Relaxed structures from a DFT study of F on O's site next to La on Hf's site in HfZrO4 (Pc)

They can include metastable forms and reference structures, such as a clean host or a free molecule. Learned potentials proposed many of the starting structures, and made any amorphous part.

A periodic cell (FHf23LaO95Zr24), relaxed in HSE06:
144
Lattice="-5.2703 -10.0914 5.0721 -5.2277 5.0457 -10.1443 5.2845 -5.0457 -10.1443" pbc="T T T"
Zr -0.109 -1.196 -17.735
O -1.343 -4.875 -16.477
O -1.385 0.179 -16.477
O -0.683 -2.199 -15.944
O -3.256 -2.904 -15.809
Hf -2.421 -6.215 -15.216
Hf 0.213 -3.887 -15.234
Hf -2.415 -1.171 -15.195
O -1.198 -4.84 -13.977
O -3.812 -5.239 -13.932
O -3.805 -0.184 -13.942
O -1.176 0.192 -13.948
O -4.53 -7.917 -13.406
O -1.895 -7.232 -13.443
O -4.554 -2.871 -13.379
O 0.722 -2.881 -13.413
O -1.9 -2.14 -13.366
Zr -2.776 -8.915 -12.683
Zr -5.383 -6.219 -12.674
Zr -0.147 -6.191 -12.731
Zr 2.49 -3.89 -12.68
Zr -2.771 -3.84 -12.695
Zr -0.128 -1.184 -12.668
Zr -2.749 1.18 -12.673
O -1.521 -10.053 -11.467
O -4.063 -10.271 -11.394
O 1.29 -5.259 -11.4
O -4.003 -5.22 -11.4
O 3.927 -4.807 -11.403
O -1.373 -4.719 -11.432
O -4.003 -0.178 -11.403
O -1.374 0.197 -11.402
O -0.737 -6.997 -10.982
O -3.294 -7.907 -10.864
O -5.945 -7.232 -10.867
O 1.942 -2.866 -10.859
O -3.332 -2.842 -10.858
O -5.951 -2.167 -10.859
O -3.32 2.192 -10.87
O -0.664 -2.147 -10.82
Hf -2.436 -6.16 -10.176
Hf 0.199 -3.866 -10.151
Hf -2.477 -11.326 -10.115
Hf -5.061 -8.913 -10.14
La 0.046 -8.861 -10.087
Hf 2.918 -6.073 -10.097
Hf -5.058 -3.855 -10.137
Hf -2.423 -1.174 -10.142
Hf -5.054 1.188 -10.141
O -3.857 -10.299 -8.873
O -3.81 -5.221 -8.871
O 1.453 -5.21 -8.867
O -6.431 -4.872 -8.877
O -1.198 -4.857 -8.886
O 4.082 -4.833 -8.873
O -3.809 -0.179 -8.888
O -6.427 0.181 -8.884
O -1.18 0.179 -8.877
O -1.319 -10.063 -8.754
O -1.825 -7.306 -8.439
O 3.37 -7.222 -8.374
O -1.896 -12.367 -8.339
O -4.515 -7.913 -8.339
O -7.16 -7.224 -8.336
O -4.533 -2.872 -8.329
O 0.707 -2.874 -8.321
O -7.143 -2.199 -8.333
O -1.922 -2.162 -8.318
O -4.53 2.171 -8.326
O 0.814 -7.86 -8.083
Zr -0.133 -11.316 -7.557
Zr -2.778 -8.939 -7.605
Zr 2.508 -8.908 -7.555
Zr -5.387 -6.23 -7.606
Zr -0.152 -6.2 -7.574
Zr -8.01 -3.873 -7.613
Zr -2.773 -3.855 -7.598
Zr 2.48 -3.839 -7.574
Zr -5.397 -1.185 -7.613
Zr -0.139 -1.179 -7.604
Zr -2.761 1.162 -7.618
O -4.016 -10.279 -6.327
O 1.236 -10.284 -6.295
O -1.392 -9.895 -6.286
O -9.253 -5.239 -6.332
O -4.026 -5.229 -6.347
O 1.233 -5.23 -6.314
O -6.639 -4.858 -6.331
O -1.403 -4.865 -6.333
O -4.011 -0.208 -6.344
O -1.388 0.183 -6.329
O -0.699 -12.266 -5.75
O -3.338 -7.907 -5.806
O -5.955 -7.236 -5.8
O -0.709 -7.222 -5.772
O -8.585 -2.856 -5.802
O -3.329 -2.877 -5.761
O 1.921 -2.857 -5.775
O -5.954 -2.181 -5.781
O -0.704 -2.197 -5.797
O -3.347 2.16 -5.811
Hf 0.228 -13.95 -5.078
Hf -2.448 -11.261 -5.051
Hf -5.074 -8.919 -5.065
Hf 0.181 -8.919 -5.062
Hf -7.684 -6.226 -5.069
Hf -2.45 -6.246 -5.084
Hf -5.084 -3.872 -5.068
Hf 0.191 -3.866 -5.065
Hf -2.43 -1.187 -5.069
O -3.836 -5.242 -3.859
O -3.826 -10.268 -3.798
O -1.202 -9.902 -3.781
O -9.081 -5.236 -3.805
O -6.445 -4.872 -3.805
O -1.205 -4.873 -3.819
O -3.831 -0.186 -3.827
O -1.19 0.137 -3.802
O -4.551 -7.923 -3.256
O -7.167 -7.254 -3.289
O 0.703 -2.88 -3.26
O -1.915 -2.201 -3.257
O -1.936 -12.252 -3.238
O -1.941 -7.205 -3.249
O -4.54 -2.893 -3.201
Zr -2.748 -3.954 -2.64
Zr -2.782 -8.902 -2.513
Zr -5.418 -6.247 -2.515
Zr -0.149 -6.227 -2.516
Zr -0.138 -1.194 -2.526
O -4.032 -10.286 -1.256
O -3.921 -5.286 -1.335
O -1.389 -4.807 -1.265
O -1.397 -9.898 -1.249
F -3.196 -2.77 -0.782
O -3.336 -7.93 -0.681
O -5.963 -7.242 -0.696
O -0.707 -2.141 -0.696
Hf -2.446 -11.258 0.006
Hf -5.083 -8.928 0.018
Hf -2.464 -6.204 0.005
O -3.83 -10.29 1.27
O -3.784 -5.284 1.359
O -4.57 -7.952 1.839

A periodic cell (FHf23LaO95Zr24, charge -1, net moment 1 μB), relaxed in HSE06:
144
Lattice="-5.2703 -10.0914 5.0721 -5.2277 5.0457 -10.1443 5.2845 -5.0457 -10.1443" pbc="T T T"
Zr -0.128 -1.137 -17.816
O -1.497 -4.99 -16.54
O -1.376 0.326 -16.502
O -0.777 -1.969 -16.117
Hf -2.435 -1.129 -15.267
Hf -2.442 -6.274 -15.188
La 0.086 -3.786 -15.203
O -3.825 -5.241 -13.954
O -3.83 -0.216 -13.951
O -1.247 0.235 -13.969
O -1.267 -5.027 -13.828
O -1.756 -2.351 -13.633
O -4.531 -7.912 -13.425
O -1.885 -7.313 -13.408
O -4.492 -2.872 -13.413
F 0.767 -2.854 -13.051
Zr -2.76 -8.934 -12.675
Zr -5.38 -6.225 -12.669
Zr -2.748 -3.883 -12.685
Zr -2.766 1.148 -12.667
Zr -0.117 -6.27 -12.627
Zr 2.613 -3.916 -12.588
Zr -0.308 -1.051 -12.557
O -4.018 -10.256 -11.433
O -1.365 -9.891 -11.407
O -3.992 -5.233 -11.405
O 1.254 -5.231 -11.366
O 3.91 -4.895 -11.391
O -1.367 -4.839 -11.353
O -4.007 -0.168 -11.407
O -1.328 0.362 -11.296
O -3.322 -7.9 -10.859
O -3.319 -2.847 -10.885
O -5.934 -2.186 -10.868
O -3.335 2.211 -10.863
O -5.922 -7.194 -10.832
O -0.695 -7.237 -10.838
O 1.976 -2.901 -10.766
O -0.702 -2.161 -10.82
Hf -2.42 -11.239 -10.153
Hf -5.063 -8.92 -10.155
Hf 0.201 -8.938 -10.147
Hf -2.433 -6.219 -10.123
Hf 2.807 -6.243 -10.136
Hf -5.041 -3.869 -10.141
Hf 0.195 -3.871 -10.115
Hf -2.428 -1.154 -10.148
Hf -5.055 1.18 -10.13
O -3.851 -10.292 -8.899
O -1.193 -9.913 -8.869
O -3.805 -5.222 -8.873
O 1.428 -5.237 -8.863
O -6.426 -4.863 -8.878
O 4.047 -4.841 -8.909
O -3.821 -0.165 -8.903
O -6.439 0.177 -8.884
O -1.183 -4.869 -8.848
O -1.172 0.177 -8.837
O 0.698 -7.928 -8.352
O 3.326 -7.239 -8.389
O -7.159 -2.199 -8.359
O -1.961 -12.292 -8.341
O -4.549 -7.932 -8.323
O -7.169 -7.207 -8.305
O -1.924 -7.228 -8.318
O -4.535 -2.875 -8.33
O 0.694 -2.864 -8.312
O -1.923 -2.171 -8.324
O -4.545 2.179 -8.321
Zr -0.159 -11.282 -7.604
Zr -2.795 -8.934 -7.607
Zr 2.458 -8.921 -7.621
Zr -5.397 -6.234 -7.599
Zr -0.149 -6.24 -7.601
Zr -8.015 -3.876 -7.62
Zr -2.763 -3.851 -7.584
Zr 2.472 -3.836 -7.622
Zr -5.392 -1.193 -7.599
Zr -0.146 -1.17 -7.579
Zr -2.757 1.172 -7.603
O -3.92 -0.298 -6.388
O -4.008 -10.265 -6.301
O 1.174 -10.283 -6.335
O -1.41 -9.91 -6.332
O -9.272 -5.234 -6.345
O -4.014 -5.229 -6.335
O 1.232 -5.22 -6.34
O -1.385 -4.862 -6.325
O -6.648 -4.845 -6.337
O -1.361 0.216 -6.298
O -3.226 2.267 -5.876
O -0.73 -12.305 -5.817
O -3.323 -7.893 -5.791
O 1.911 -7.902 -5.831
O -5.916 -7.175 -5.758
O -0.7 -7.228 -5.786
O -8.599 -2.874 -5.808
O 1.909 -2.844 -5.786
O -5.949 -2.199 -5.778
O -0.716 -2.181 -5.781
O -3.309 -2.892 -5.744
Hf 0.2 -13.965 -5.082
Hf -2.456 -11.255 -5.061
Hf 0.18 -8.919 -5.074
Hf -7.675 -6.228 -5.077
Hf -2.439 -6.216 -5.071
Hf -5.067 -3.881 -5.065
Hf 0.18 -3.869 -5.074
Hf -2.449 -1.16 -5.053
Hf -5.043 -8.887 -5.031
O -3.818 -10.268 -3.784
O -1.196 -9.904 -3.805
O -9.073 -5.218 -3.835
O -3.82 -5.242 -3.802
O -6.442 -4.88 -3.802
O -1.199 -4.865 -3.805
O -1.153 0.165 -3.779
O -3.744 -0.179 -3.694
O -7.151 -7.234 -3.283
O -1.908 -7.226 -3.262
O -4.544 -2.883 -3.254
O 0.715 -2.891 -3.273
O -1.925 -12.236 -3.234
O -4.528 -7.914 -3.222
O -1.903 -2.192 -3.242
Zr -2.765 -8.914 -2.513
Zr -5.403 -6.23 -2.528
Zr -0.146 -6.232 -2.538
Zr -2.771 -3.874 -2.54
Zr -0.122 -1.216 -2.53
O -4.021 -10.275 -1.252
O -1.39 -9.897 -1.255
O -4.018 -5.236 -1.264
O -1.399 -4.862 -1.264
O -3.323 -7.916 -0.702
O -5.917 -7.189 -0.685
O -3.367 -2.864 -0.733
O -0.725 -2.19 -0.716
Hf -2.44 -11.274 0.015
Hf -5.074 -8.909 0.006
Hf -2.441 -6.225 0.001
O -3.823 -10.275 1.264
O -3.849 -5.242 1.259
O -4.576 -7.922 1.827

A periodic cell (FHf23LaO95Zr24, charge -2), relaxed in HSE06:
144
Lattice="-5.2703 -10.0914 5.0721 -5.2277 5.0457 -10.1443 5.2845 -5.0457 -10.1443" pbc="T T T"
Zr -0.129 -1.127 -17.845
O -1.499 -4.979 -16.532
O -1.367 0.323 -16.506
O -0.824 -2.013 -16.216
Hf -2.424 -1.128 -15.294
Hf -2.446 -6.248 -15.166
La 0.08 -3.759 -15.189
O -3.857 -0.236 -13.981
O -1.261 0.204 -13.974
O -3.822 -5.202 -13.947
O -1.26 -5.028 -13.814
O -1.637 -2.424 -13.792
O -4.53 -7.897 -13.435
O -1.891 -7.31 -13.403
O -4.473 -2.845 -13.392
F 0.77 -2.84 -13.013
Zr -2.763 -8.93 -12.677
Zr -5.365 -6.207 -12.669
Zr -2.774 1.086 -12.654
Zr -0.126 -6.257 -12.631
Zr 2.614 -3.907 -12.592
Zr -2.734 -3.757 -12.626
Zr -0.429 -1.091 -12.514
O -4.029 -10.258 -11.449
O -1.37 -9.887 -11.407
O -3.989 -5.232 -11.4
O 1.259 -5.23 -11.374
O 3.918 -4.884 -11.404
O -4.063 -0.13 -11.394
O -1.357 -4.82 -11.342
O -1.281 0.441 -11.287
O -3.325 -7.898 -10.862
O -5.93 -2.184 -10.865
O -3.336 2.216 -10.857
O -5.916 -7.195 -10.833
O -0.703 -7.231 -10.841
O -3.327 -2.903 -10.773
O 2 -2.919 -10.744
O -0.657 -2.16 -10.741
Hf -2.418 -11.24 -10.161
Hf 2.806 -6.233 -10.161
Hf -2.428 -1.14 -10.224
Hf -5.058 -8.923 -10.148
Hf 0.198 -8.931 -10.149
Hf -2.439 -6.207 -10.127
Hf -5.056 -3.881 -10.122
Hf 0.206 -3.884 -10.097
Hf -5.071 1.198 -10.119
O -3.819 -10.266 -8.936
O -1.178 -9.917 -8.871
O -3.815 -5.236 -8.863
O 1.434 -5.242 -8.867
O -6.437 -4.875 -8.864
O 4.045 -4.829 -8.923
O -3.837 -0.166 -8.911
O -6.446 0.179 -8.879
O -1.184 -4.878 -8.843
O -1.182 0.183 -8.845
O 0.698 -7.925 -8.359
O 3.328 -7.246 -8.442
O -7.161 -2.198 -8.361
O -1.958 -12.287 -8.343
O -4.554 -7.938 -8.319
O -7.164 -7.229 -8.301
O -1.926 -7.237 -8.322
O -4.562 -2.895 -8.288
O 0.7 -2.876 -8.287
O -1.922 -2.175 -8.303
O -4.534 2.193 -8.335
Zr -0.15 -11.276 -7.606
Zr -2.801 -8.952 -7.618
Zr 2.466 -8.907 -7.622
Zr -5.404 -6.246 -7.588
Zr -0.155 -6.247 -7.596
Zr -8.015 -3.872 -7.618
Zr -2.769 -3.842 -7.588
Zr 2.478 -3.827 -7.63
Zr -5.391 -1.187 -7.595
Zr -0.169 -1.175 -7.593
Zr -2.762 1.157 -7.619
O -9.273 -5.225 -6.353
O 1.235 -5.215 -6.358
O -3.92 -0.295 -6.39
O -4.01 -10.285 -6.323
O 1.175 -10.275 -6.333
O -1.405 -9.903 -6.331
O -4.014 -5.229 -6.328
O -1.388 -4.86 -6.325
O -6.653 -4.838 -6.333
O -1.363 0.219 -6.305
O 1.882 -7.885 -5.855
O -3.227 2.268 -5.88
O -0.727 -12.293 -5.822
O -3.318 -7.896 -5.795
O -0.704 -7.22 -5.774
O -8.597 -2.857 -5.811
O 1.917 -2.853 -5.783
O -5.951 -2.188 -5.767
O -0.711 -2.171 -5.77
O -5.896 -7.145 -5.726
O -3.307 -2.892 -5.732
Hf 0.206 -13.952 -5.094
Hf -2.461 -11.253 -5.07
Hf 0.189 -8.917 -5.067
Hf -7.674 -6.234 -5.077
Hf -2.446 -6.211 -5.074
Hf -5.073 -3.875 -5.069
Hf 0.182 -3.871 -5.082
Hf -2.451 -1.154 -5.056
Hf -5.023 -8.889 -5.034
O -3.821 -10.27 -3.791
O -1.198 -9.892 -3.801
O -9.071 -5.203 -3.849
O -3.828 -5.242 -3.799
O -6.445 -4.87 -3.798
O -1.216 -4.851 -3.807
O -1.15 0.168 -3.789
O -3.74 -0.165 -3.698
O -7.156 -7.227 -3.272
O -1.908 -7.223 -3.258
O -4.551 -2.876 -3.258
O 0.713 -2.898 -3.282
O -1.922 -12.223 -3.233
O -4.524 -7.915 -3.211
O -1.91 -2.18 -3.238
Zr -2.766 -8.92 -2.509
Zr -5.407 -6.23 -2.532
Zr -0.161 -6.211 -2.539
Zr -2.784 -3.867 -2.545
Zr -0.114 -1.221 -2.544
O -4.023 -10.279 -1.259
O -4.029 -5.233 -1.262
O -1.423 -4.858 -1.263
O -1.392 -9.901 -1.248
O -3.318 -7.918 -0.699
O -5.91 -7.19 -0.686
O -3.376 -2.856 -0.744
O -0.726 -2.178 -0.735
Hf -2.436 -11.293 0.028
Hf -5.072 -8.915 -0.003
Hf -2.442 -6.224 0.002
O -3.822 -10.274 1.26
O -3.841 -5.234 1.261
O -4.576 -7.92 1.822

A periodic cell (FHf23LaO95Zr24), relaxed in DD-r2SCAN (20.5% exact exchange):
144
Lattice="-5.2573 -10.0683 5.0593 -5.2122 5.0342 -10.1186 5.2723 -5.0342 -10.1186" pbc="T T T"
Zr -0.104 -1.192 -17.694
O -1.326 -4.864 -16.437
O -1.368 0.181 -16.438
O -0.674 -2.192 -15.894
O -3.236 -2.905 -15.753
Hf -2.411 -6.201 -15.179
Hf 0.217 -3.881 -15.198
Hf -2.404 -1.167 -15.159
O -3.807 -5.236 -13.903
O -1.199 -4.823 -13.948
O -3.798 -0.192 -13.912
O -1.175 0.197 -13.919
O -4.524 -7.912 -13.364
O -1.896 -7.204 -13.395
O 0.716 -2.888 -13.37
O -4.548 -2.877 -13.337
O -1.899 -2.124 -13.322
Zr -2.765 -8.899 -12.655
Zr -0.143 -6.173 -12.701
Zr 2.49 -3.885 -12.652
Zr -2.76 -3.833 -12.669
Zr -5.364 -6.204 -12.647
Zr -0.122 -1.182 -12.638
Zr -2.737 1.175 -12.644
O -4.042 -10.253 -11.367
O -1.51 -10.033 -11.443
O 1.301 -5.252 -11.375
O -3.982 -5.211 -11.375
O 3.928 -4.794 -11.376
O -1.358 -4.701 -11.409
O -3.98 -0.183 -11.376
O -1.359 0.199 -11.376
O -0.72 -6.961 -10.938
O -3.273 -7.895 -10.825
O -5.92 -7.213 -10.829
O 1.944 -2.866 -10.819
O -3.316 -2.841 -10.82
O -5.927 -2.159 -10.82
O -0.654 -2.137 -10.778
O -3.305 2.181 -10.832
Hf -2.428 -6.142 -10.153
Hf -2.467 -11.299 -10.093
Hf -5.044 -8.897 -10.117
La 0.051 -8.838 -10.071
Hf 2.912 -6.059 -10.078
Hf 0.201 -3.861 -10.128
Hf -5.042 -3.849 -10.114
Hf -2.414 -1.17 -10.119
Hf -5.038 1.182 -10.118
O -3.851 -10.283 -8.855
O -3.805 -5.217 -8.853
O 1.442 -5.212 -8.851
O -6.419 -4.855 -8.861
O -1.202 -4.836 -8.869
O 4.064 -4.815 -8.856
O -3.804 -0.187 -8.871
O -6.414 0.186 -8.866
O -1.181 0.184 -8.86
O -1.319 -10.034 -8.74
O -1.824 -7.278 -8.41
O -1.897 -12.328 -8.308
O -4.508 -7.907 -8.311
O -7.146 -7.198 -8.307
O 3.353 -7.197 -8.347
O -4.526 -2.878 -8.298
O 0.7 -2.883 -8.29
O -7.128 -2.185 -8.301
O -1.923 -2.146 -8.286
O -4.524 2.153 -8.295
O 0.802 -7.861 -8.041
Zr -2.767 -8.92 -7.588
Zr -5.37 -6.215 -7.59
Zr -0.148 -6.185 -7.558
Zr -7.985 -3.868 -7.597
Zr -2.761 -3.849 -7.581
Zr 2.478 -3.835 -7.559
Zr -5.377 -1.182 -7.596
Zr -0.134 -1.177 -7.589
Zr -2.75 1.156 -7.601
Zr -0.129 -11.288 -7.543
Zr 2.508 -8.892 -7.536
O -3.994 -10.261 -6.313
O 1.244 -10.266 -6.281
O -1.377 -9.871 -6.275
O -9.218 -5.231 -6.318
O -4.003 -5.222 -6.332
O 1.243 -5.225 -6.3
O -1.387 -4.851 -6.319
O -6.61 -4.844 -6.318
O -3.988 -0.213 -6.33
O -1.373 0.185 -6.315
O -3.323 -7.894 -5.78
O -5.933 -7.216 -5.775
O -8.555 -2.857 -5.774
O 1.923 -2.858 -5.75
O -5.93 -2.172 -5.751
O -0.696 -2.189 -5.771
O -3.331 2.148 -5.785
O -0.691 -12.235 -5.725
O -0.701 -7.2 -5.743
O -3.313 -2.878 -5.731
Hf 0.228 -13.921 -5.068
Hf -5.058 -8.903 -5.055
Hf 0.182 -8.901 -5.054
Hf -7.663 -6.211 -5.06
Hf -2.442 -6.229 -5.072
Hf -5.069 -3.868 -5.057
Hf 0.193 -3.862 -5.056
Hf -2.421 -1.182 -5.059
Hf -2.439 -11.235 -5.042
O -3.834 -5.238 -3.852
O -3.821 -10.254 -3.795
O -1.205 -9.872 -3.779
O -9.064 -5.234 -3.8
O -6.436 -4.853 -3.802
O -1.206 -4.856 -3.817
O -3.825 -0.193 -3.823
O -1.192 0.144 -3.798
O -7.154 -7.229 -3.275
O -1.938 -12.214 -3.222
O -4.545 -7.918 -3.239
O -1.943 -7.178 -3.231
O -4.537 -2.899 -3.177
O 0.695 -2.887 -3.244
O -1.917 -2.184 -3.238
Zr -2.739 -3.943 -2.634
Zr -2.771 -8.884 -2.51
Zr -5.401 -6.232 -2.514
Zr -0.146 -6.212 -2.513
Zr -0.134 -1.191 -2.523
O -4.011 -10.268 -1.256
O -3.899 -5.283 -1.334
O -1.375 -4.793 -1.264
O -1.384 -9.874 -1.249
F -3.174 -2.772 -0.773
O -3.321 -7.919 -0.667
O -5.941 -7.223 -0.684
O -0.699 -2.133 -0.682
Hf -2.439 -11.232 0.002
Hf -5.068 -8.911 0.015
Hf -2.455 -6.191 0.003
O -3.826 -10.276 1.261
O -3.778 -5.282 1.351
O -4.564 -7.946 1.844

A periodic cell (FHf23LaO95Zr24, charge -1, net moment 1 μB), relaxed in DD-r2SCAN (20.5% exact exchange):
144
Lattice="-5.2573 -10.0683 5.0593 -5.2122 5.0342 -10.1186 5.2723 -5.0342 -10.1186" pbc="T T T"
Zr -0.127 -1.131 -17.777
O -1.489 -4.978 -16.501
O -1.364 0.332 -16.465
O -0.771 -1.953 -16.072
Hf -2.437 -6.258 -15.152
La 0.085 -3.77 -15.164
Hf -2.429 -1.123 -15.231
O -3.821 -5.236 -13.922
O -3.822 -0.221 -13.918
O -1.251 0.237 -13.939
O -1.27 -5.014 -13.798
O -1.751 -2.348 -13.605
O -4.528 -7.906 -13.382
O -1.888 -7.286 -13.363
O -4.487 -2.874 -13.371
F 0.751 -2.874 -12.99
Zr -2.74 -3.876 -12.654
Zr -2.752 -8.916 -12.645
Zr -0.116 -6.254 -12.598
Zr -5.364 -6.211 -12.636
Zr 2.606 -3.909 -12.558
Zr -2.757 1.149 -12.637
Zr -0.304 -1.056 -12.526
O -4 -10.237 -11.405
O -1.354 -9.865 -11.379
O -3.974 -5.225 -11.376
O 3.907 -4.881 -11.364
O -3.988 -0.171 -11.38
O 1.258 -5.222 -11.337
O -1.356 -4.825 -11.326
O -1.322 0.367 -11.27
O -3.311 -7.887 -10.819
O -5.903 -7.173 -10.79
O -0.69 -7.216 -10.798
O -3.307 -2.842 -10.846
O -5.915 -2.177 -10.829
O -0.696 -2.152 -10.774
O -3.324 2.202 -10.824
O 1.975 -2.899 -10.722
Hf -2.417 -11.209 -10.129
Hf -5.053 -8.904 -10.129
Hf 0.199 -8.919 -10.123
Hf -2.428 -6.204 -10.098
Hf 2.799 -6.227 -10.113
Hf -5.029 -3.862 -10.116
Hf 0.194 -3.865 -10.091
Hf -2.421 -1.147 -10.124
Hf -5.043 1.175 -10.106
O -3.851 -10.278 -8.881
O -1.199 -9.883 -8.851
O -3.803 -5.217 -8.855
O -6.417 -4.845 -8.86
O 4.027 -4.821 -8.893
O -3.82 -0.173 -8.884
O -6.432 0.184 -8.866
O 1.415 -5.234 -8.845
O -1.189 -4.851 -8.831
O -1.177 0.184 -8.82
O 3.308 -7.21 -8.36
O -1.969 -12.252 -8.309
O -4.548 -7.926 -8.292
O 0.686 -7.921 -8.322
O -7.161 -7.179 -8.273
O -1.929 -7.201 -8.287
O -4.531 -2.88 -8.299
O 0.681 -2.869 -8.279
O -7.148 -2.184 -8.33
O -1.928 -2.153 -8.292
O -4.543 2.162 -8.289
Zr -0.16 -11.254 -7.587
Zr -2.79 -8.916 -7.589
Zr 2.451 -8.902 -7.605
Zr -5.38 -6.217 -7.582
Zr -0.149 -6.225 -7.583
Zr -7.993 -3.868 -7.603
Zr -2.755 -3.844 -7.566
Zr 2.464 -3.828 -7.607
Zr -5.379 -1.188 -7.582
Zr -0.146 -1.165 -7.562
Zr -2.75 1.168 -7.585
O -3.903 -0.302 -6.373
O 1.177 -10.264 -6.319
O -3.99 -10.244 -6.283
O -1.399 -9.883 -6.316
O -9.24 -5.225 -6.33
O -3.997 -5.221 -6.32
O 1.234 -5.21 -6.326
O -6.622 -4.83 -6.323
O -1.375 -4.847 -6.31
O -1.35 0.219 -6.285
O -3.208 2.256 -5.85
O -0.727 -12.272 -5.791
O -3.312 -7.879 -5.764
O 1.908 -7.887 -5.809
O -0.696 -7.207 -5.759
O -8.573 -2.873 -5.783
O 1.906 -2.841 -5.759
O -5.931 -2.191 -5.751
O -0.711 -2.172 -5.754
O -5.897 -7.154 -5.73
O -3.297 -2.891 -5.715
Hf 0.197 -13.934 -5.072
Hf 0.179 -8.901 -5.064
Hf -7.656 -6.21 -5.066
Hf -2.434 -6.199 -5.059
Hf -5.055 -3.874 -5.053
Hf 0.178 -3.861 -5.063
Hf -2.451 -11.226 -5.049
Hf -5.031 -8.868 -5.019
Hf -2.444 -1.156 -5.041
O -3.817 -10.252 -3.777
O -1.201 -9.874 -3.799
O -9.058 -5.213 -3.831
O -3.819 -5.238 -3.797
O -6.435 -4.861 -3.797
O -1.203 -4.847 -3.8
O -1.159 0.172 -3.775
O -3.742 -0.188 -3.687
O -7.143 -7.206 -3.266
O 0.703 -2.895 -3.255
O -1.931 -12.195 -3.214
O -4.527 -7.908 -3.203
O -1.913 -7.198 -3.244
O -4.542 -2.889 -3.236
O -1.906 -2.176 -3.223
Zr -2.758 -8.895 -2.509
Zr -5.39 -6.214 -2.523
Zr -0.146 -6.216 -2.532
Zr -2.765 -3.867 -2.535
Zr -0.123 -1.211 -2.525
O -1.38 -9.87 -1.253
O -4.001 -5.228 -1.261
O -1.389 -4.846 -1.262
O -4.003 -10.255 -1.249
O -3.312 -7.902 -0.687
O -5.899 -7.166 -0.668
O -3.357 -2.862 -0.72
O -0.721 -2.18 -0.7
Hf -2.437 -11.245 0.012
Hf -5.064 -8.89 0.004
Hf -2.438 -6.208 -0.001
O -3.823 -10.258 1.257
O -3.849 -5.239 1.252
O -4.576 -7.916 1.833
